Calculated properties

With ωB97X-D3(BJ), we obtain for gaseous Sb(vinyl)2 (name: divinylantimony) a Hirshfeld charge on Sb of 0.24 e, a Hirshfeld charge on each vinyl ligand of -0.12 e, an integrated spin density on the Sb atom (Hirshfeld partitioning) of 0.77 and a Hirshfeld spin population on each vinyl ligand of 0.12.
With ωB97X-D3(BJ), we obtain for gaseous SbO2Br⁺ (doublet, cation of: bromodioxoantimony) a Hirshfeld charge on Sb of 1.02 e, a Hirshfeld q$_{min}$(O) of -0.24 e, a maximum O partial atomic charge (Hirshfeld) of -0.03 e, a Hirshfeld charge on Br of 0.25 e, an integrated spin density on the Sb atom (Hirshfeld partitioning) of 0.03 and a least positive Hirshfeld spin population of any oxygen atom of -0.01.
Calculations on gaseous SbCl2(OMe) (name: dichloro(methoxo)antimony) with ωB97X-D3(BJ) yield a Hirshfeld charge on Sb of 0.56 e, a q$_{Hirshfeld}$ per Cl atom of -0.18 e and a net Hirshfeld charge on the methoxide ligand of -0.19 e.
Calculations on gaseous SbCl2(SH)⁻ (doublet, anion of: dichloro(sulfanyl)antimony) with ωB97X-D3(BJ) yield a Hirshfeld charge on Sb of 0.14 e, a Hirshfeld q$_{min}$(Cl) of -0.48 e, a maximum Cl partial atomic charge (Hirshfeld) of -0.45 e, a Hirshfeld charge of the sulfanyl group of -0.21 e, an integrated spin density on the Sb atom (Hirshfeld partitioning) of 0.81 and a least positive Hirshfeld spin population of any chlorine atom of 0.04.
With ωB97X-D3(BJ), we obtain for gaseous SbH2(vinyl)⁻ (doublet, anion of: dihydrido(vinyl)antimony) (remark: the ion is at best metastable) a Hirshfeld charge on Sb of -0.28 e, a least positive Hirshfeld partial charge on a single terminal hydrogen at the antimony center of -0.18 e, a highest Hirshfeld charge on a terminal H atom bonded to the central Sb of -0.16 e, a Hirshfeld (stockholder) charge on the ethenyl ligand of -0.39 e, an integrated spin density on the Sb atom (Hirshfeld partitioning) of 0.58 and a lowest Hirshfeld atomic spin population of any monatomic H ligand on the central Sb of 0.14.
Calculations on gaseous SbH2(OEt)⁺ (doublet, cation of: ethoxodihydridoantimony) with ωB97X-D3(BJ) yield a Hirshfeld charge on Sb of 0.78 e, a partial charge (Hirshfeld) per terminal H on the central Sb of 0.05 e, a Hirshfeld charge on the ethoxy ligand of 0.12 e, an integrated spin density on the Sb atom (Hirshfeld partitioning) of 0.55, a Hirshfeld spin population per terminal H on the central Sb of 0.09 and an OEt Hirshfeld spin population of 0.29.
With ωB97X-D3(BJ), we obtain for gaseous SbHMe2 (name: hydridodimethylantimony) a Hirshfeld charge on Sb of 0.24 e, a Hirshfeld partial charge on the terminal hydrogen bound to the central antimony of -0.07 e and a charge per CH3 ligand (Hirshfeld) of -0.09 e.
With ωB97X-D3(BJ), we obtain for gaseous Sb(OEt)3⁺ (doublet, rearranged, cation of: triethoxoantimony) a Hirshfeld charge on Sb of 0.82 e and an integrated spin density on the Sb atom (Hirshfeld partitioning) of 0.04.
Calculations on gaseous SbOCl3⁺ (doublet, cation of: trichlorooxoantimony) with ωB97X-D3(BJ) yield a Hirshfeld charge on Sb of 0.80 e, a Hirshfeld charge on O of -0.06 e, a q$_{Hirshfeld}$ per Cl atom of 0.09 e, an integrated spin density on the Sb atom (Hirshfeld partitioning) of 0.04, an integrated spin density on the O atom (Hirshfeld partitioning) of 0.95 and a Hirshfeld spin population on each Cl atom of 0.00.
With ωB97X-D3(BJ), we obtain for gaseous SbCl3(OH2)⁺ (doublet, cation of: aquatrichloroantimony) a Hirshfeld charge on Sb of 0.69 e, a Hirshfeld q$_{min}$(Cl) of 0.01 e, a maximum Cl partial atomic charge (Hirshfeld) of 0.02 e, a Hirshfeld charge on the aqua ligand of 0.28 e, an integrated spin density on the Sb atom (Hirshfeld partitioning) of 0.42 and a least positive Hirshfeld spin population of any chlorine atom of 0.12.
With ωB97X-D3(BJ), we obtain for gaseous SbH2(SMe)⁻ (doublet, anion of: dihydrido(methanethiolato)antimony) a Hirshfeld charge on Sb of -0.24 e, a partial charge (Hirshfeld) per terminal H on the central Sb of -0.09 e, a Hirshfeld charge on the methanethiolato ligand of -0.58 e, an integrated spin density on the Sb atom (Hirshfeld partitioning) of 0.67, a Hirshfeld spin population per terminal H on the central Sb of 0.01 and a Hirshfeld spin population on the methanethiolato ligand of 0.31.
With ωB97X-D3(BJ), we obtain for gaseous SbEt2 (name: diethylantimony) a Hirshfeld charge on Sb of 0.17 e, a Hirshfeld charge of each ethyl fragment of -0.08 e, an integrated spin density on the Sb atom (Hirshfeld partitioning) of 0.89 and a Hirshfeld spin population on each ethyl ligand of 0.06.